Computed values

Q: What does r2SCAN+rVV10 give for a single Ru adatom on monolayer h-BN under 3% of biaxial tension?
A: The dTS(ad–B), shortest, lowest-barrier hop is 2.15 Å, the Δz from the clean surface's topmost atom, at the saddle point of the hop with the lowest activation energy is 2.01 Å, the q_Bader at the saddle point of the easiest hop is 0.18 e and the unsigned Hirshfeld spin moment of the adatom in the transition state for the easiest hop is 1.86 μB.